Calculated properties

formula; symmetry; system; method; remark; smallest-magnitude principal value of the ²⁹Si hyperfine tensor [MHz]; median-magnitude eigenvalue of A(²⁹Si) [MHz]; silicon-29 hyperfine interaction along the principal axis of strongest coupling [MHz]
3C-SiC; F-43m; Co on Si's site, 3C polytype, charge -1, spin 2, about D2d symmetry, nucleus: Si with 4 C at 1.88 to 1.89 Å, 6.16 Å from the atom with the most spin, mean of 4 alike; HSE06 hybrid DFT; the isotropic part lacks core polarization; -0.27; -0.30; -0.71